DFT results

stack of two identically oriented GaS monolayers with a lateral offset midway between those of AbbA BccB and AbbA CaaC, atomic planes listed from the bottom, A/B/C for anions and a/b/c for cations by r2SCAN+rVV10 (remark: not checked against measurements) → ΔE_stack w.r.t. AbbA BccB 13.23 meV per unit cell, van der Waals gap (distance between facing atomic planes) 3.310 Å
AuLi₂Sb (F4̄3m), r2SCAN lattice parameters and atomic positions by r²SCAN (remark: the lattice has imaginary phonons at 295 K in one or more functionals) → G/A (ballistic) across (001) 0.0643 ×10¹⁵ S/m², G/A (ballistic) across (110) 0.0623 ×10¹⁵ S/m², G/A (ballistic) across (111) 0.0597 ×10¹⁵ S/m²
interstitial H in a non-crystalline In-Ga-Zn mixed oxide (In:Ga:Zn = 3:1:1 by moles of metal), mean over 7 sites in a 1 In + 1 Zn environment by HSE (remark: a learned potential made the glass; probably too shallow; leaves out levels buried in the valence band) → EKS(H, occupied) − EC at charge state -1 -1.71 eV
m-phase ZrO₂ (P21/c) containing silicon at 6.25% and tin at 6.25% of all cations, fully relaxed, single Zr₂₈Si₂Sn₂O₆₄ SQS by DFT-LDA (remark: not checked against measurements; a more distorted form of the stress-free monoclinic phase is lower) → calculated energy gap (counting any defect levels) 3.46 eV
diffusion of the Si vacancy along the (114)[1-10] symmetric tilt grain boundary in C11b WSi2 by RPBE (remark: not checked against measurements) → ΔEm ([11̄0]) 0.40 eV, ΔEm ([221̄]) 2.10 eV, lowest-direction migration energy relative to bulk -0.23 eV, migration barrier in the easiest direction minus the bulk's, plus the segregation energy -2.11 eV
baddeleyite-type hafnium(IV) oxide, substitutional tin impurity at the hafnium site, neutral defects, 1 × 10²⁰ cm⁻³, 300 K, RTA by r2SCAN + T-matrix and Boltzmann transport (remark: this method missed its lab check; the host's anharmonic force constants fit less well than usual) → cut-off frequency below which phonon modes account for 50% of the lattice heat conduction 2.3 THz, phonon mean free path at 50% cumulative thermal conductivity 39 nm
V_O near the a-HfO₂/a-InGaZnO₄ interface, mixed Ga/In coordination (1 Ga, 3 In), 4.1 Å inside a-InGaZnO₄ from interface 2 by HISS (remark: one site in one model; shallow levels aren't counted; the defect moves or rebonds away from this site; a nearby site is lower; a lower state of another sort isn't counted; a lower structure may be missing) → thermodynamically stable charge state for all Fermi levels in the gap of amorphous InGaZnO₄ 2 e
amorphous Ga₂O₃ (a-Ga₂O₃), O atom (bonded to 3 Ga; 2.42 Å from the defect) at an O vacancy (charge 0; the missing O was bonded to 3 Ga; nearest metals Ga at 1.4 Å, Ga at 1.6 Å, Ga at 2.1 Å, Ga at 3.0 Å and Ga at 3.4 Å) by HSE06 on r2SCAN geometries (remark: such values missed their lab check; a learned potential made the glass) → ¹⁷O C_Q 5.68 MHz
Sr-site-substituted SrTiO₃ in the perovskite structure (4 Ca per 8 f.u.), one quasi-random cell, (001) film clamped to the lattice of LaNiO3, space group Pm by DD-PBE0 on r2SCAN+rVV10 geometries (remark: not checked against measurements; for one orientation of the dopants) → calculated energy gap 3.72 eV
one N atom on free-standing pristine graphene by rev-vdW-DF2 on r2SCAN+rVV10 geometries (remark: r2SCAN+rVV10 missed the one such barrier measured; bonds of the sheet break open; partly strain, at r2SCAN+rVV10's lattice constant) → transition-state energy for permeation relative to the free atom 3.30 eV, energy relative to ½ N2 (at the transition state for passing through) 8.42 eV
gaseous Rh(allyl)(CO)2⁺, doublet, cation of: (allyl)dicarbonylrhodium by ωB97X-D3(BJ) → Rh partial atomic charge (Hirshfeld) 0.48 e, net Hirshfeld charge on the allyl ligand 0.24 e, stockholder (Hirshfeld) charge on each carbon monoxide ligand 0.14 e, Hirshfeld spin density on Rh 0.99, Hirshfeld spin population on the allyl ligand 0.00, Hirshfeld spin per CO 0.01
low-density a-InGaZnO₄ (5.53 g/cm³) with interstitial O, peroxide-type site, coordination in charge state 0: O_a (Ga 1.87 Å, Zn 1.95 Å), O_b (Zn 1.96 Å, Zn 2.19 Å), Fermi level: CBM, reference: ½O₂ by HISS (remark: a learned potential made the glass; not checked against measurements, and a related check on crystals missed; a single hole may be bound too weakly; one site in one model) → defect formation energy, q = -1 -0.54 eV
bare ruthenium(0001), tetraisopropoxohafnium adsorbed on a full inhibitor layer of butanethiol (bound by BuSH → C4H9S* + ½ H2; 5.7 per nm²), less one molecule per cell,, in-plane cell area 1.57 nm² by rev-vdW-DF2//r2SCAN+rVV10 (remark: not checked against measurements) → ΔE_ads for the molecularly adsorbed state (negative = stable) -0.85 eV
B-alloyed AlN in the layered hexagonal phase (layers held flat, 8.33% B on cation sites, ordered in full columns along c), supercell of Al₄₄B₄N₄₈, σij = 0 for all components by DFT-LDA (remark: not checked against measurements) → total energy difference with respect to the wurtzite phase 286.2 meV per formula unit
TaC (Fm-3m), H trapped at a vacancy of Ta, H next to 1 C by r²SCAN → shortest H-C interatomic distance 1.10 Å, shortest distance from H to the ideal lattice position of a remaining C atom 1.09 Å, d(H–nearest vacant Ta site) 1.1 Å
gaseous (CF3CO)2O, name: trifluoroacetic anhydride by ωB97X-D3(BJ) → ZPVE 1.459 eV
one Cu atom on a free-standing h-BN sheet, one layer thick, with a 21.8° grain boundary built from 5-7 dislocation cores with B-B bonds, adatom binding site reached from the lower side by r2SCAN+rVV10 → net atomic charge of Cu from Bader analysis 0.09 e, atomic moment of copper by Hirshfeld analysis 0.67 μ_B, net spin magnetization 1 μ_B, nearest-neighbour Cu–B distance 2.22 Å
the intermediate in the aqueous cleavage of the Ge-H bond of Ge(SiH3)2F-H (a cluster model of SiGe) by water, 3 further explicit waters, in pure water, associative path; at this point: adduct by ωB97M-V/SMD//B3LYP-D4 → WBI(Ge–H_leaving) 0.94, partial charge on the central Ge from IAO population analysis 0.50 e, IAO charge on the leaving H -0.08 e, Wiberg bond order (WBO) of the new germanium–oxygen bond 0.16
the reaction BH2OC(CH3)(CHC(CH3)(O))* → BHOC(CH3)(CHC(CH3)(O))* + H* on Mo(321) by rev-vdW-DF2 (remark: this method missed its lab check) → forward activation barrier from the adsorbed reactant 0.20 eV, transition-state energy relative to the gas-phase reactant -3.35 eV
electron-impact cracking of MoOS₂ gas to MoOS⁺ + S + 2e⁻ by ωB97M-V//ωB97X-D3(BJ) (remark: not checked against measurements) → thermochemical threshold at 0 K 12.31 eV
H₃PO₄-mediated Si–N bond cleavage in the Si(NH₂)₃-NH₂ cluster model of SiN_x in water, 3 additional explicit H₂O, etchant at 1 mol L⁻¹, associative reaction path by ωB97M-V/SMD//B3LYP-D4 (remark: this method missed its lab check; ωB97M-V's Si-N barriers are far below those from measured etch rates) → maximum Gibbs energy rise from the reactants or any minimum to a later transition state at 25 °C 41.2 kJ/mol, log10(k_Eyring/s⁻¹) per bond at 25 °C with 1 mol/L etchant 5.6
hydroxylated monoclinic ZrO2(-111), with 4.5 bridging OH per nm², dichlorobis(cyclopentadienyl)hafnium adsorbed, 1.33 nm² cell, gas at 10 Pa by transition-state theory on HSE06-D3(BJ)//r2SCAN+rVV10 (remark: not checked against measurements; includes a rearrangement of the surface) → log10 of the fractional coverage of physisorbed or chemisorbed intact molecules in equilibrium with the gas at 250 °C, not counting reactions 0.0
the first transition state in the aqueous cleavage of the Si-Si bond of SiH2-SiH2 in the ring SiH2(SiH2)5 (a cluster model of amorphous silicon) by OH⁻, 3 further explicit waters, etchant at 1 mol/L, associative path; at this point: Si-O forms by B3LYP-D4/C-PCM → Si–Si distance to the leaving group 2.343 Å, unsigned wavenumber of the imaginary mode 100 1/cm, Si···O distance for the bond being formed 2.310 Å, angle of the bond being formed to the leaving-group bond 84 degrees
the reaction Ti(CH3CH(CH3)O)* → Ti* + CH3CH(CH3)O* on N/Ti-terminated TiN(100) by optB88-vdW//rev-vdW-DF2 (remark: this method puts whole depositions too far uphill) → surface reaction energy ΔE, each adsorbate in its own cell 1.17 eV